{"formula": "clean Ir(111)", "case": "O atom (in Cl3MoO; bonded to Mo, and to Ir of the surface) of reacted MoOCl4 (split into Cl3MoO (on Ir) and Cl (on Ir)), adsorbed at an areal density of 0.98/nm²", "xc": "r2SCAN+rVV10", "remark": "other products may be lower", "length of the O–Mo bond [Å]": 1.77, "O–Ir bond length to the surface [Å]": 2.05, "vertical position with respect to the top non-H surface atom prior to adsorption [Å]": 2.1}
{"formula": "bare W(110)", "case": "O atom (in ClMoO2; bonded to Mo, and to W of the surface; one of 2 alike) of reacted MoO2Cl2 (split into ClMoO2 (on W) and Cl (on W)), coverage 0.88 per nm²", "xc": "r2SCAN+rVV10", "remark": "other products may be lower", "length of the O–Mo bond [Å]": 1.87, "O–W bond length to the surface [Å]": 1.96, "vertical position with respect to the top non-H surface atom prior to adsorption [Å]": 2.1}
{"formula": "clean Al(111)", "case": "O atom (in MoO2; bonded to Mo, and to 2 Al of the surface; one of 2 alike) of the adsorbed product of the step MoO2Cl* → MoO2* + Cl* (earlier: MoO2Cl2 dissociates at its bond to Cl), adsorbed at an areal density of 0.91/nm²", "xc": "r2SCAN+rVV10", "remark": "the product may have lower forms", "length of the O–Mo bond [Å]": 2.35, "shortest O–Al_surf bond distance [Å]": 1.72, "max. O-Al bond length (adsorbate-substrate) [Å]": 1.73, "vertical position with respect to the top non-H surface atom prior to adsorption [Å]": 0.9}